Computed values

formula & symmetry & system & method & remark & result \\
\hline
wurtzite aluminum nitride & P6$_3$mc, No. 186 & aluminum-site mercury, charge +1, spin 1, about Cs symmetry, nucleus: Al with 4 N at 1.87 to 1.90 Å, 3.84 Å from the atom with the most spin, mean of 2 alike & HSE06 & the isotropic part lacks core polarization & isotropic hyperfine parameter a for ²⁷Al -3.67 MHz; b(²⁷Al) = (A$_∥$ − A$_{iso}$)/2 0.51 MHz \\
a-Al$_2$O$_3$/a-SiO$_2$ stack & - & Al atom (bonded to 3 O at 1.74 to 1.89 Å and 1 Al at 2.67 Å; 1.4 Å from the defect's centre; at the interface) at an O vacancy (charge 0; 0.5 Å into the amorphous Al2O3 from the interface) in a stack & PBEsol ΔSCF on HSE06 geometries & atoms' shifts narrowly missed their lab check; one small model of the interface; the frozen core made Al's shifts 12% off in test molecules & Al 2p core-level shift with respect to the mean binding energy in the interior of a-Al$_2$O$_3$ without the defect -0.41 eV; Al 2p initial-state shift with respect to the average binding energy in the interior of the amorphous Al$_2$O$_3$ without the defect -0.13 eV; Al 2p CLS, screening part (ref. mean line inside defect-free a-Al$_2$O$_3$) -0.28 eV \\
gaseous InMe(NMe2)2 & - & name: bis(dimethylamido)(methyl)indium & binary-encounter-Bethe (BEB) theory on G0W0 levels//ωB97X-D3(BJ) & not checked against measurements & total electron-impact ionization cross section at 50 eV 24.3 Å²; total electron-impact ionization cross section at 70 eV 25.7 Å²; total electron-impact ionization cross section at 100 eV 25.0 Å²; total electron-impact ionization cross section at 200 eV 19.9 Å²; total electron-impact ionization cross section at 500 eV 11.8 Å²; total electron-impact ionization cross section at 1000 eV 7.21 Å² \\
Nb & Im-3m & Pd migration by the interstitial mechanism & RPBE on r2SCAN geometries & not checked against measurements; activation energies built on it missed their lab check & 3D migration barrier 0.20 eV \\
amorphous In-Ga-Zn oxide (In:Ga:Zn = 5:1:6) & - & H atom (neighbours In at 1.83 Å (which has 5 O); nearest O at 2.46 and 2.52 Å) at interstitial H (charge -1; as H on metal; nearest metals In at 1.8 Å, Ga at 2.2 Å, Zn at 2.6 Å, Zn at 2.7 Å and Ga at 2.9 Å) & r2SCAN & such values missed their lab check, which had only other elements; a learned potential made the glass; usually not the lowest form at this charge & ²H quadrupole coupling constant C_Q 0.038 MHz; quadrupole asymmetry parameter η 0.24 \\
amorphous mixed oxide of indium, gallium and zinc in the atomic proportions 3:2:1 & - & In atom (bonded to 5 O; to 6 O without the defect; 2.63 Å from the defect) at an O vacancy (charge +2; the missing O was bonded to 4 In; nearest metals In at 2.3 Å, In at 2.5 Å, In at 2.6 Å, In at 2.9 Å and In at 3.2 Å) & LAK on r2SCAN geometries & such values missed their lab check, which had only other elements; a learned potential made the glass & ¹¹⁵In quadrupolar coupling constant C_Q 305 MHz \\
bare Al(111) & - & adsorbed product of the step Me* → CH2* + H* (earlier: Me is adsorbed alone), coverage 0.91 per nm² & r2SCAN on r2SCAN+rVV10 geometries & the product may have lower forms & post-adsorption work function φ 4.02 eV \\
α-Al2O3 & R-3c & Zn on Al's site next to interstitial H, charge -1, spin 1/2, about C3 symmetry, nucleus: Al with 6 O at 1.85 to 1.98 Å, 3.68 Å from the atom with the most spin, mean of 3 alike & DD-PBE0 on HSE06 geometries & this charge is never the stable one & ²⁷Al quadrupolar coupling constant 2.10 MHz; N↑ − N↓ in the atom's Voronoi cell 0.002 electrons \\
cubic InAl$_3$As$_4$ & P$\bar{4}$3m, No. 215 & aluminum-site titanium, an ordered alloy & HSE06 & this method missed its lab check on levels & zero-phonon line energy E$_{ZPL}$ for capture of a hole by the defect with charge -1 1.59 eV; relaxation energy for hole capture in charge state -1 0.13 eV; mean phonon energy E$_{ph}$ for capture of a hole by the -1 charge state 31 meV; Huang–Rhys factor (lower bound) for hole capture in the -1 charge state 4.1; classical nonradiative hole-trapping barrier (defect charge -1 before capture) 4.26 eV; E$_{em}$ (radiative h⁺ capture, initial charge -1) 1.47 eV \\
zinc-blende ZnSe & - & selenium-site boron, with the pure elements as reservoirs & HSE06 & not checked against measurements & defect formation energy at the valence band maximum (q = +3) 3.84 eV \\
c-silicon & - & cadmium on a lattice site & DD-RSH-CAM & unreliable, as a larger cell changes the relaxation energy greatly & relaxation energy for hole capture in charge state -1 0.09 eV \\
monoclinic zirconia & - & oxygen-site carbon neighboring zirconium-site niobium, charge -2, spin 1/2, on the O site with 4 Zr at a mean 2.21 Å, about C1 symmetry, nucleus: O with 3 Zr at 2.13 to 2.17 Å and 1 Nb at 2.33 Å, 2.33 Å from the atom with the most spin & PBEsol on HSE06 geometries & - & a$_{iso}$(¹⁷O) -1.91 MHz; electron–nuclear dipolar coupling constant T for ¹⁷O (A∥ = A$_{iso}$ + 2T) -1.51 MHz; ¹⁷O C$_Q$ -0.83 MHz; N↑ − N↓ in the atom's Voronoi cell 0.014 electrons \\
wurtzite indium nitride & P6$_3$mc, No. 186 & indium-site manganese, with chemical potentials relative to the elements of -1.12 eV for Mn and 0 eV for In & r2SCAN with HSE06 band edges & an unsure finite-size correction; not checked against measurements & defect formation energy at the valence band maximum (q = +2) -0.84 eV; defect formation enthalpy with the Fermi energy at midgap -0.16 eV \\
isolated Ti adatom at the A-type step (square microfacet) of Re(0001) & - & - & transition-state theory on PBEsol with r2SCAN+rVV10's prefactor & the same calculation in r2SCAN+rVV10 missed its lab check on barriers; the prefactor is assumed, and may be tenfold off & per-path rate constant for interlayer exchange down the step at 25 °C 0.0040 s⁻¹; per-path rate constant for interlayer exchange down the step at 100 °C 3.7 s⁻¹; per-path rate constant for interlayer exchange down the step at 250 °C 8800 s⁻¹; per-path rate constant for interlayer exchange down the step at 400 °C 650000 s⁻¹ \\
atomic O adsorbed on Rh(211) precovered with 7.5 C per nm² & - & 1.07 nm² cell & r2SCAN+rVV10//rev-vdW-DF2 & the same calculation in rev-vdW-DF2 missed its lab check on clean surfaces; the surface itself rearranges; the search may have missed a lower arrangement of the layer; may include a further rebuilding of the surface; the slab's lower magnetic state isn't used & reaction energy of formation from gaseous H$_2$O and gaseous H$_2$ 0.45 eV; coverage-induced change in adsorption energy from the clean surface (positive if weaker) 0.34 eV \\
gaseous PdCpH & - & name: (cyclopentadienyl)hydridopalladium & CCSD(T)//ωB97X-D3(BJ) & not checked against measurements; lacks the spin-orbit correction & vertical detachment energy (VDE) of the anion 2.26 eV \\
amorphous InGaZnO4 & - & In atom (bonded to 6 O; to 5 O without the defect; 3.77 Å from the defect) at an O vacancy with one H 4.2 Å away (charge -1; as H on metal; the missing O was bonded to 2 In, 1 Ga and 1 Zn; the metals nearest to the vacant site are In at 1.6 Å, In at 2.0 Å, Zn at 2.2 Å, Ga at 3.3 Å and Ga at 3.4 Å) & r2SCAN & such values missed their lab check, which had only other elements; a learned potential made the glass; metals trap two of the electrons, and in HSE06 such forms are almost never as stable as charge +1 & ¹¹⁵In quadrupolar coupling constant C_Q 274 MHz; quadrupole asymmetry parameter η 0.29 \\
MoSi2 & I4/mmm & Mo on Si's site paired with one Si vacancy & PBEsol & the same calculation in r2SCAN missed its lab check on diffusion in compounds; uses lower magnetic states in which it wasn't relaxed & basal-plane migration energy 1.25 eV \\
ferroelectric LiNbO3 & R3c & Pd on Nb's site & DD-RSH-CAM & less sure for a partly filled d or f shell & charge-state transition level (+4/+2) referenced to the VBM 1.97 eV; charge-state transition level (+4/+2) under the CBM 4.22 eV; charge-state transition level (−1/−3) referenced to the VBM 3.30 eV; charge-state transition level (−1/−3) under the CBM 2.89 eV; charge-state transition level (−3/−4) referenced to the VBM 5.36 eV; charge-state transition level (−3/−4) under the CBM 0.83 eV \\
perovskite CaTiO3 with 4 Ba for Ca and 4 Zr for Ti in 8 formula units & - & one quasi-random cell, stress-free, space group P1 & r2SCAN+rVV10 & not checked against measurements & oxygen character of the valence-band-edge states 0.97; Ti weight at the conduction band minimum (CBM) 0.82; Zr weight at the conduction band minimum (CBM) 0.09; O weight at the conduction band minimum (CBM) 0.06 \\
TaBr adsorbate on Al-terminated Al$_3$Ta(110) bearing 2.9 I atoms nm⁻² & - & 1.4 nm² cell & rev-vdW-DF2 & an adsorbed state may be short-lived & net charge of the adsorbed species by Bader analysis -0.20 e; adsorption-induced work function change 0.01 eV; highest harmonic vibrational frequency of the adsorbate 168 cm-1 \\
SiO$_2$(101) (α-cristobalite, 4.9 single silanols/nm²) & - & reaction O-InMe2* + H2O2 → O-InMe(OMe)* + H2O (oxidant's insertion; following O-H* + InMe3 → O-InMe2* + CH4; the grafted In is bonded to one O and one OH of the surface), 1.63 nm² cell & transition-state theory on RPBE//r2SCAN+rVV10 & not checked against measurements; a higher saddle may lie on the way; other bonds change too & log10 of the reaction rate per free site (s⁻¹) from the gas phase at 1 Torr and 100 °C -6.9; log10 of the reaction rate per free site (s⁻¹) from the gas phase at 1 Torr and 200 °C -5.1; log10 of the reaction rate per free site (s⁻¹) from the gas phase at 1 Torr and 300 °C -3.9; log10 of the reaction rate per free site (s⁻¹) from the gas phase at 1 Torr and 400 °C -3.1; log10 of the rate constant (s⁻¹) for reaction from the adsorbed state at 100 °C 1.6; log10 of the rate constant (s⁻¹) for reaction from the adsorbed state at 200 °C 4.1 \\
RuCl2(CO)3* → RuCl(CO)3* + Cl* on Ru(0001) precovered with 7.9 CO/nm² & - & slab area 1.02 × 10⁻¹⁴ cm² per cell & r2SCAN+rVV10//rev-vdW-DF2 & the same calculation in rev-vdW-DF2 missed its lab check on clean surfaces' barriers & energy barrier for the surface reaction from the adsorbed initial state 0.31 eV; E$_{TS}$ relative to the gas-phase reactant -2.90 eV; ΔE$_a$,app (covered − clean), with gas-phase reference states 2.45 eV \\
orthorhombic hafnium oxide (HfO$_2$) & Pca2$_1$, No. 29 & oxygen-site carbon, on the O site with 4 Hf neighbours at a mean 2.18 Å, net spin 1 μB at charge +5 and 0 μB at charge +4 & HSE06 & it has rearranged away from the named sites; one charge is never the lowest (negative U); an unsure charge correction; a lower structure may be missing; such energies were too low in their lab check & vertical photoluminescence energy for electron capture at charge +5 2.79 eV; vertical defect-to-conduction-band transition energy, initial charge +4 6.02 eV; vertical photoluminescence energy for hole capture at charge +4 0.07 eV; vertical absorption energy for exciting a valence band electron to the defect at charge +5 3.29 eV \\
gas-phase dissociation PtHMe(cod) → PtHMe + cod & - & cod: 1,5-cyclooctadiene & PBE0-D3(BJ)//ωB97X-D3(BJ) & not checked against measurements & bond dissociation energy D_0 2.67 eV \\
alpha-germanium & - & aluminum on a lattice site neighboring carbon on a lattice site, at the measured lattice, charge -1, C3v symmetry & RPBE & - & Al–C bond length at the defect (64-site supercell, single k-point) 2.050 Å \\
F_S in freestanding 1L WS$_2$ (2H phase, biaxial strain ε = +4%) & - & - & r2SCAN+rVV10 & - & charge state with the lowest formation energy at midgap E$_F$ 0.00 e \\
oxidation of the Ge-Ge bond of cluster-model SiGe, GeH(SiH$_3$)$_2$-GeH$_3$, by peracetic acid (PAA) in water & - & 3 further explicit waters, etchant at 1 mol/L, one-step oxidation & PBE0-D3(BJ)/SMD//B3LYP-D4 & this method missed its lab check & Gibbs energy barrier ΔG‡ from separated reactants, Ge-Ge and O-O rupture with 2 Ge-O bonds formed and H transfer, 25 °C 131.5 kJ mol⁻¹ \\
RhSi & P213 & B20 structure, in tension along [111], other stresses relaxed & RPBE & not checked against measurements & engineering strain corresponding to the ideal tensile strength 22.5 % \\
c-boron nitride & - & nitrogen-site sulfur neighboring boron-site silicon, charge 0, Cs symmetry, atom: the defect's Si, with 3 N, 1 B and 1 S as neighbours & r2SCAN & may depend on the cell's size and k-points & highest single-atom vibrational wavenumber with all other atoms frozen 701 cm-1; single-atom vibrational frequency along the axis of intermediate stiffness with all other atoms frozen 623 cm-1; ν̃_E (softest axis, all other atoms fixed) 598 cm-1 \\
Ga on Al's site near the interface of amorphous Al2O3 on amorphous InGa3Zn2O8 & - & 0.8 Å into the amorphous Al2O3 from interface 1, at a site bonded to 6 O & HSE06 & one site in one model & net magnetic moment (spin only) in charge state 0 0.00 μB; closest-neighbor bond length of the Ga atom, to O, charge state 0 1.903 Å; intrinsic atomic orbital (IAO) partial charge of Ga in charge state 0 1.15 e \\
rutile tin dioxide & P4$_2$/mnm, No. 136 & tin vacancy defect, net spin 2 μB at charge -2 and 1 μB at charge -3 & HISS & one charge is never the lowest (negative U) & configuration-coordinate difference ΔQ between the q = -2 and q = -3 equilibrium geometries 3.05 amu^½ Å; maximum ionic displacement between the -2 and -3 charge states 0.18 Å \\